{"compound": "TlMnAlF6", "space_group": "P312", "system": "neutral H interstitial, 27-atom cell, from the pure elements", "method": "r2SCAN", "formation energy E_f [eV]": 1.70}
{"compound": "V2Se3", "space_group": "Cm", "system": "(010) surface, 10.3 Å film", "method": "r2SCAN", "net magnetic moment μ [μB per atom]": 0.80}
{"compound": "Al2CuZr", "space_group": "C2/m, no. 12", "system": "neutral vacant Zr site (20-fold site), 36-atom cell", "method": "r²SCAN+rVV10", "DOS near EF (about ±0.4 eV) [states/eV per atom]": 0.333}
{"compound": "Zn2MgN2", "space_group": "P-3m1, no. 164", "system": "(10-11) surface, 12.8 Å film", "method": "HSE06", "average nearest-neighbor distance ⟨dNN⟩ [angstrom]": 2.064, "film thickness (nucleus to nucleus) [angstrom]": 11.67, "minimum nearest-neighbour distance [angstrom]": 1.979}
{"compound": "Au4MgBa2Si3", "space_group": "P-4m2, no. 115", "system": "As replacing Si (4-fold site), 1 in 12", "method": "HSE06", "DOS near EF (about ±0.4 eV) [states/eV per atom]": 0.343}
{"compound": "MgK2H3F", "space_group": "Immm, no. 71", "system": "(010) surface, 10.1 Å film", "method": "r²SCAN+D4", "electron affinity (EA) [eV]": 0.61}
{"compound": "Ti5Ge", "space_group": "Cmmm, no. 65", "method": "r2SCAN", "a [angstrom]": 3.938, "unit-cell parameter b [angstrom]": 13.03, "unit cell dimension c [angstrom]": 3.846, "ρ [g/cm3]": 5.252, "average nearest-neighbor distance ⟨dNN⟩ [angstrom]": 2.753, "mean bond length at the Ge site for 12-fold coordination [angstrom]": 2.857}
{"compound": "Zn2CaRb2Se4", "space_group": "C2/m, no. 12", "system": "neutral vacant Ca site, 36-atom cell, from the pure elements", "method": "r2SCAN", "formation energy E_f [eV]": 6.68}
{"compound": "MnSbS2Cl", "space_group": "Pnma, no. 62", "method": "r2SCAN", "remark": "not the ground state", "a [angstrom]": 9.556, "unit-cell parameter b [angstrom]": 3.813, "unit cell dimension c [angstrom]": 12.36}
{"compound": "Al4Ga3AgCa2", "space_group": "P-4m2, no. 115", "system": "neutral Ag-on-Ca antisite, 30-atom cell, from the pure elements", "method": "LDA", "remark": "doubtful: it includes the strain energy of another functional's geometry", "formation energy E_f [eV]": 2.63}
{"compound": "MoCr3B4", "space_group": "Cm, no. 8", "method": "r2SCAN", "DOS near EF (about ±0.4 eV) [states/eV per atom]": 0.587, "alloy formation enthalpy from the Cmcm parent compounds CrB and MoB [meV atom⁻¹]": 36.15}
{"compound": "RuVNb4", "space_group": "P4/mmm, no. 123", "system": "(110) surface, 11.2 Å film", "method": "r²SCAN+SOC", "surface energy [J/m^2]": 2.47}
{"compound": "NbTa2HfC4", "space_group": "R3m, no. 160", "system": "(11-20) surface, 6.3 Å film", "method": "PBEsol", "DOS near EF (about ±0.2 eV) [states/eV per atom]": 0.406}
{"compound": "GaMoTa2", "space_group": "P4/mmm, no. 123", "system": "(110) surface, 7.0 Å film", "method": "PBEsol", "computed bandgap [eV]": 0.00}
{"compound": "AlSBr", "space_group": "C2/m, no. 12", "system": "Mg replacing Al, 1 in 12", "method": "DD-r²SCANH", "computed maximum gap around the Fermi energy [eV]": 3.264, "computed highest occupied to lowest unoccupied eigenvalue gap [eV]": 2.374, "net magnetic moment of the simulation cell (spin only) [μB]": 1, "highest spin magnetic moment among all atomic sites [μB]": 0.576}
{"compound": "CoFeMnTi", "space_group": "F-43m, no. 216", "system": "(110) surface, 8.1 Å film", "method": "r2SCAN", "remark": "doubtful", "average nearest-neighbor distance ⟨dNN⟩ [angstrom]": 2.473, "film thickness (nucleus to nucleus) [angstrom]": 6.452, "minimum nearest-neighbour distance [angstrom]": 2.431}
{"compound": "SrCuZnGe2", "system": "(100) film, about 9 Å thick (on the ordered crystal's own axes)", "method": "PBEsol", "DOS near EF (about ±0.2 eV) [states/eV per atom]": 0.479}
{"compound": "Tl5ScS4", "space_group": "C2/m, no. 12", "method": "HSE06", "remark": "doubtful: it includes the strain energy of another functional's geometry", "enthalpy of formation [eV per atom]": -0.82}
{"compound": "Mg2TiO4", "space_group": "P4122", "system": "Bi substituting for Ti, 1 in 4", "method": "HSE06", "computed maximum gap around the Fermi energy [eV]": 2.403, "computed highest occupied to lowest unoccupied eigenvalue gap [eV]": 0.000}
{"compound": "AlPdZr2", "space_group": "P4/mmm, no. 123", "system": "(110) surface, 6.4 Å film", "method": "r²SCAN+D3(BJ)", "work function Φ [eV]": 3.91}
{"compound": "BeCdZn2S4", "space_group": "Cm", "system": "P substituting for S (site 1 of 8), 1 in 16", "method": "r2SCAN", "remark": "doubtful: the moment doesn't fit the electron count, so bands are partly filled on this k-mesh", "net magnetic moment of the simulation cell (spin only) [μB]": 0.778, "highest spin magnetic moment among all atomic sites [μB]": 0.269}
{"compound": "SnCsSb", "space_group": "P63mc, no. 186", "system": "(11-20) surface, 9.0 Å film", "method": "PBEsol", "ionisation energy [eV]": 3.49}
{"compound": "VTiNb2O8", "space_group": "Imm2, no. 44", "system": "S replacing O (site 1 of 4), 1 in 24", "method": "mBEEF", "DOS near EF (about ±0.4 eV) [states/eV per atom]": 0.260, "spin polarization around the Fermi energy [%]": 73.05, "net magnetic moment of the simulation cell (spin only) [μB]": 9, "highest spin magnetic moment among all atomic sites [μB]": 2.281}
{"compound": "IrRuO4", "space_group": "I41md, no. 109", "system": "neutral vacant Ru site, 24-atom cell", "method": "HSE06", "DOS near EF (about ±0.4 eV) [states/eV per atom]": 0.265}
{"compound": "Ga4Ca", "space_group": "C2/m, no. 12", "system": "(010) surface, 9.1 Å film", "method": "r2SCAN", "work function Φ [eV]": 4.07}
{"compound": "GaIn5As5Sb", "space_group": "Cm, no. 8", "system": "Te replacing As (site 1 of 5), 1 in 15", "method": "r2SCAN", "a [angstrom]": 16.08, "unit-cell parameter b [angstrom]": 4.354, "unit cell dimension c [angstrom]": 10.36, "mean dopant–neighbour distance over the 4 closest atoms [angstrom]": 2.864, "change in average atomic volume [%]": 2.320}
{"compound": "Sr3SbO6", "space_group": "R-3, no. 148", "system": "Ta replacing Sr (site 1 of 2), 1 in 12", "method": "MACE-MPA-0 (machine-learned potential)", "substitution energy [eV]": -7.12}
{"compound": "AlIn5As2P4", "space_group": "P1, no. 1", "method": "PBEsol", "electron effective mass m* [m0]": 0.06}
{"compound": "purple plague (AuAl2)", "space_group": "Fm-3m", "system": "W substituting for Al, 1 in 16", "method": "PBEsol", "DOS near EF (about ±0.4 eV) [states/eV per atom]": 0.273}
{"compound": "alpha-TcCl3", "system": "I replacing Cl (site 2 of 3), 1 in 18", "method": "DD-PBE0", "computed maximum gap around the Fermi energy [eV]": 1.754, "computed highest occupied to lowest unoccupied eigenvalue gap [eV]": 1.754}
{"compound": "AlCuPtMn", "space_group": "F-43m, no. 216", "system": "(110) surface, 10.6 Å film", "method": "vdW-DF-cx", "remark": "doubtful: it includes the strain energy of another functional's geometry", "surface energy [J/m^2]": 1.94}
{"compound": "CdCu2GeSSe3", "space_group": "Cm, no. 8", "system": "(010) surface, 4.0 Å film", "method": "r²SCAN+D3(BJ)", "surface energy [J/m^2]": 0.60}